1. Nb2CrRu (Fm-3m, no. 225): r2SCAN-L (remark: doubtful) Fermi velocity averaged over the Fermi surface 3.646 10⁵ m/s
2. ZnO (F-43m), -2.4% uniaxial strain along [110]: optB86b-vdW calculated direct band gap 0.627 eV; vs experiment: unstrained ZnO (zinc blende, F-43m): band gap = 3.27 eV
3. CsRbCaClI3 (Imm2, no. 44): MACE-MPA-0 (machine-learned potential) formation enthalpy -1.9 eV/atom
4. KClF6 (R-3), +0.75% uniaxial strain along [11-20]: GGA-PBEsol volume per atom 15 Å³/atom
5. SrAg2GaGe (Imm2, no. 44): HSE (remark: doubtful: it includes the strain energy of another functional's geometry) formation enthalpy -0.3 eV/atom
6. Ta2PtAl3 (R-3m, no. 166): EAM (force field) (remark: doubtful: it relaxed to a cell whose proportions differ from the given one's by over 8%) min. optical phonon freq. at Γ (imag. as negative) -46.79 cm^-1
7. KRbAl2Si2 (P4mm, no. 99): mBEEF volume per atom 27 Å³/atom
8. In4SnGeS2 (I-4, no. 82): HSE formation enthalpy -0.3 eV/atom
9. CsRbV2P4 (F-43m, no. 216): HSE calculated electronic band gap 0.0 eV
10. Al2WO6 (P-31m, no. 162), external pressure of 7.5 GPa: B3PW91 calculated electronic band gap 4.2 eV
11. K2MgGeSe2S2 (C2, no. 5): GGA-PBEsol bulk modulus B0 25 GPa
12. BaSr3S4 (Cmmm): PET-OMat-S+D3(BJ) (machine-learned potential) formation enthalpy -2.3 eV/atom
13. LiTiPdGa (F-43m, no. 216): BEEF-vdW volume per atom 15 Å³/atom
14. BaCaSeS (P1, no. 1): DFT-LDA volume per atom 28 Å³/atom
15. Rb4SnP2 (R-3m): PBEsol+D3(BJ) calculated electronic band gap 0.0 eV
16. HfTiO4 (I-4m2, no. 119): r2SCANh+SOC calculated direct band gap 3.747 eV